{"formula": "MgO", "sg": "Fm-3m", "case": "vacancy of O next to a vacancy of O, charge +1, spin 1/2, about D2h symmetry, nucleus: O with 6 Mg at 2.09 to 2.13 Å, 2.09 Å from the atom with the most spin, mean of 2 alike", "xc": "HSE06", "smallest-magnitude principal value of the ¹⁷O hyperfine tensor [MHz]": -9.30, "oxygen-17 hyperfine interaction tensor eigenvalue with the middle absolute value [MHz]": -9.32, "¹⁷O HFC principal value A_ii (greatest in magnitude) [MHz]": -16.4, "core-polarisation term of the isotropic ¹⁷O HFCC [MHz]": 1.72}
{"formula": "Si(001)/Si2N2O interface", "case": "Si dangling bond (backed by three Si, a centre of the Pb family) near the interface, 0.8 Å into the Si from interface 1, total charge 0, reaction: Si-H → H in one of that atom's back bonds", "xc": "r2SCAN", "remark": "one path at one site in one model; the products have a lower arrangement; only H's modes are counted, with one too many at the saddle; the same calculation in HSE06 missed its lab check", "ZPE(TS) − ZPE(initial state), H isotope [eV]": -0.047, "ZPE correction to E_a,fwd with D in place of H [eV]": -0.033, "zero-point shift of the backward barrier, protium [eV]": -0.003, "ZPE correction to the reverse activation energy (D) [eV]": -0.002, "ZPE correction to the reaction energy (H) [eV]": -0.043, "zero-point energy correction to the reaction energy, with deuterium [eV]": -0.031}